## ZrSiO4 (space group I41/amd), P on Si's site next to a vacancy of Si, charge 0, spin 1/2, about Cs symmetry, nucleus: P with 4 O at 1.53 to 1.55 Å, part of the defect, 3.4 Å from the atom with the most spin
HSE06 hybrid DFT results
remark: the isotropic part lacks core polarization
isotropic ³¹P hyperfine coupling constant: -0.08 MHz
b(³¹P) (A∥ = a + 2b): 0.75 MHz

## 3C-GaP, phosphorus vacancy defect paired with an interstitial hydrogen atom (Vac_P–H_i), charge -1, spin 1/2, about Cs symmetry, nucleus: P with 4 Ga at 2.35 to 2.42 Å, 5.78 Å from the atom with the most spin, mean of 2 alike
DD-PBE0 on HSE06 geometries results
remark: the isotropic part lacks core polarization
isotropic ³¹P hyperfine coupling constant: 72.7 MHz
b(³¹P) (A∥ = a + 2b): 9.61 MHz

## zinc-blende InP (space group F-43m), N on P's site next to a vacancy of P, charge 0, spin 1/2, about C1 symmetry, nucleus: P with 4 In at 2.54 to 2.63 Å, 6.3 Å from the atom with the most spin
r2SCAN on HSE06 geometries results
remark: this charge is never the stable one; the isotropic part lacks core polarization
isotropic ³¹P hyperfine coupling constant: 62.6 MHz
b(³¹P) (A∥ = a + 2b): 2.51 MHz